tetragonal Al2 La1 O6 Ti1 [P4/mmm]
functional: MACE-MPA-0 (machine-learned potential)
lowest optical phonon at the zone centre (negative if imaginary): -271.8 cm⁻¹

SnCSi2O8 [Immm]
functional: MACE-MPA-0 (machine-learned potential)
lowest optical phonon at the zone centre (negative if imaginary): -540.7 cm⁻¹

TiSiC2 [P63mc], -1.5% uniaxial strain along [0001]
functional: PBE
lowest optical phonon at the zone centre (negative if imaginary): 86.00 cm⁻¹
mean electronic relative permittivity: 12.62
long-wavelength refractive index (mean over directions): 3.552

rhombohedral Cd1 Mg1 S2 [R3m], +2% biaxial strain in the (0001) plane
functional: PET-OMat-S (machine-learned potential)
lowest optical phonon at the zone centre (negative if imaginary): 63.56 cm⁻¹